Simulation summary

With r2SCAN+D3(BJ), we obtain for Mg₃Y₃CuGe₂ (space group P6̄2m) a mean atomic volume of 21.1 Å³/atom.
Calculations on a (101̄1) slab of La₄ZnAl₂ (space group R3̄m) (13.4 Å thick film) with PBEsol yield an E_surf of 1.03 J m-2.
Experimentally, undoped Al2SiO5 (andalusite, Pnnm) has a band gap of 9.2 eV (300 K, normal-incidence specular reflectance). Calculations on C on the O site (site 4 of 4) in Al₂SiO₅ (space group Pnnm) (substituted fraction x = 1/20) with r2SCAN+D3(BJ) yield a calculated widest gap in the density of states around E_F of 3.296 eV and a calculated energy gap between occupied and unoccupied states of 1.283 eV.
Calculations on Sn2OFBr (space group Cmme) with r2SCAN yield a mean atomic volume of 20.5 Å³/atom.
Calculations on a (001) slab of KAl₂NbO₆ (space group C2/c) (11.3 Å thick film) with PBEsol yield an E_surf of 1.11 J m-2.
Calculations on S substituting for I (next to 3 K, 2 Na and 1 Tl) in K2NaTlI4 (space group P2/m) (1 in 16) with HSE06 yield a calculated widest gap in the density of states around E_F of 2.692 eV, a calculated energy gap between occupied and unoccupied states of 1.121 eV, a total spin moment per cell of 1 Bohr magnetons and a largest atomic spin magnetic moment of 0.369 Bohr magnetons.
With HSE12s, we obtain for a (001) slab of TiNb₄C₄ (space group I4/m) (4.4 Å thick film) a calculated energy gap of 0.00 eV.
With PBEsol, we obtain for Nb₄CoIr₃ (space group Pm) (remark: doubtful: the cell and its end members may not have kept one structure) a mixing enthalpy with respect to Pnma NbCo and Pnma NbIr of 18.38 meV/atom.
With PBEsol, we obtain for CaAu₂Si₂ (space group I4/mmm) an electronic DOS in a window of about ±0.2 eV centered on the Fermi energy of 0.276 states/eV per atom.
With PBEsol, we obtain for a (110) film of RuNi2Cu2Al5 (about 8 Å thick (on the ordered crystal's own axes), with Ti for the outermost Al) an electronic DOS in a window of about ±0.2 eV centered on the Fermi energy of 0.667 states/eV per atom.
With CAM-B3LYP, we obtain for Sb on the Se site (site 2 of 4) in Mo₂CrS₂Se₄ (space group P3m1) (substituted fraction x = 1/16) (remark: doubtful: the moment doesn't fit the electron count, so bands are partly filled on this k-mesh) a calculated energy gap between occupied and unoccupied states of 0.000 eV, a total spin moment per cell of 8.5 Bohr magnetons and a largest atomic spin magnetic moment of 2.748 Bohr magnetons.
Calculations on Ni₂InSn₂ (space group Pmmn) with r2SCAN yield a heat of formation of -0.11 eV per atom.
Calculations on Zn on the Ag site in Ag₂HgO₄ (space group I4₁/a) (substituted fraction x = 1/8) with DSH yield a calculated widest gap in the density of states around E_F of 1.505 eV, a calculated energy gap between occupied and unoccupied states of 1.505 eV, a total spin moment per cell of 1 Bohr magnetons and a largest atomic spin magnetic moment of 0.261 Bohr magnetons.
Calculations on Si₄CSn₃ (space group Cm) with MACE-MPA-0 (machine-learned potential) yield a Debye temperature from elastic constants of 259.6 K.
Calculations on Al on the Sn site (6-fold site) in PdNiAu₂Sn₄ (space group P2/m) (substituted fraction x = 1/16) with AM05 yield an electronic DOS in a window of about ±0.4 eV centered on the Fermi energy of 0.426 states/eV per atom.
With PBEsol, we obtain for Zn substituting for V in MgV2O6 (space group C2/m) (1 in 6) a unit-cell parameter a of 9.858 Å, a b-axis length of 3.238 Å, a length of lattice vector c of 7.403 Å, an average distance from the impurity site to the 5 nearest atoms of 1.967 Å and a ΔV_atom/V_atom of -0.374 %.